Nd8SiO4(AsO4)7 in I222 by HSE06 (remark: 4f levels left out) => calculated E_gap 1.1 eV
CdP2O6N2H6 in P21 by r²SCAN+D4 => E_form -1.4 eV atom⁻¹
La₃Ir₂(0001) surface in #166 by r²SCAN => vacuum work function 2.6 eV
Sr8Ca7AuO16 in C2/m by r²SCAN0 => crystallographic density Dx 4.81 g cm⁻³
IrCu₃ in #129 by r²SCAN => crystallographic density Dx 12.98 g cm⁻³, energy above the convex hull of competing phases 36 meV per atom, cohesive energy 4.67 eV atom⁻¹, electronic DOS g(EF) 0.38 per eV per atom
MnFeOs₂ in #63 by r²SCAN => maximum atomic magnetic moment μ_max 3.08 μB, Js 0.02 T, Fermi-level spin polarization magnitude 10 %
Al₂SbAs in #122 by HSE06 => calculated E_gap 1.8 eV
CsSc3Rh2Sn in I4/mmm, (001) surface by r²SCAN => surface formation energy 0.1 J/m^2
Ti₁₈Al₅Ge₇N₉(0 0 1) surface in #8 by r²SCAN => surface formation energy 1.2 J/m^2
MgTi₂N₃ in #193 by r²SCAN => volume 10 Å³ per atom
CsTa₅W₁₀SnSb₂ in #12 by r²SCAN+rVV10 => volume 20 Å³ per atom
Fe3Pd8 in C2/m by r²SCAN => magnetic moment 1.1 Bohr magnetons per atom
NiIr₃(2 1 3) surface in #139 by r²SCAN => surface formation energy 2.7 J/m^2
TlTi₁₁Ge₁₁TaO₄₈ in #38 by r²SCAN => magnetic moment 0.0 Bohr magnetons per atom
PtGaGeSe₆ in #8 by r²SCAN+D4 => E_form -0.3 eV atom⁻¹
PtCu in Fd-3m by r²SCAN => E_form -0.2 eV atom⁻¹
TiNbMo in P3m1 by r²SCAN => magnetic moment 0.0 Bohr magnetons per atom
LiRhZn₂ in #225 by r²SCAN => bulk modulus B 117 GPa
AgTaMoS₄ in #63 by r²SCAN => bulk modulus B 72 GPa
Pd₆B in #31 by r²SCAN => magnetic moment 0.0 Bohr magnetons per atom
MgPt2O4(OH)F in P63/m by r²SCAN => bulk modulus B 48 GPa
RuSbTe in #62 by r²SCAN => crystallographic density Dx 8.18 g cm⁻³, energy above the convex hull of competing phases 212 meV per atom, cohesive energy 3.87 eV atom⁻¹, electronic DOS g(EF) 0.63 per eV per atom [lab value: RuSbTe (arsenopyrite type, P21/c): density = 8.87 g/cm³ (298 K, X-ray density)]
Ba₂HfSnO₆ in #123 by r²SCAN => magnetic moment 0.0 Bohr magnetons per atom
LiNiVO₄ in #91 by r²SCAN+U (remark: the magnetic order is undecided) => magnetic moment 0.3 Bohr magnetons per atom
KLiBa2Th4N3F13 in Cmmm by r²SCAN+rVV10 => volume 15 Å³ per atom
CaY₄O₄TeF₄ in #123 by r²SCAN => magnetic moment 0.0 Bohr magnetons per atom
C₄H₄O₄N₄ in #33 by derived from HSE06, and from the study of self-trapping (r²SCAN+rVV10, with the carrier's self-interaction removed), with any spin-orbit correction => calculated separation of the self-trapped hole level from the CBM (any SOC correction included in the gap) 2.73 eV
LaAl₂Ge₂ in #164 by r²SCAN => crystallographic density Dx 5.00 g cm⁻³, energy above the convex hull of competing phases -34 meV per atom, cohesive energy 4.33 eV atom⁻¹, electronic DOS g(EF) 0.35 per eV per atom
La4Au3Ge in Pmm2 by r²SCAN => rigidity modulus 18 GPa, Young modulus 50 GPa
Mg₁₆Al₁₃ in #217 by r²SCAN => bulk modulus B 54 GPa
Nb₃Pd₂Pt₅Au₂ in #8 by r²SCAN => crystallographic density Dx 16.11 g cm⁻³, cohesive energy 5.77 eV atom⁻¹, electronic DOS g(EF) 0.532 per eV per atom
La₁₆YIr₁₅O₄₈(1 0 0) surface in #2 by r²SCAN => surface formation energy 1.5 J/m^2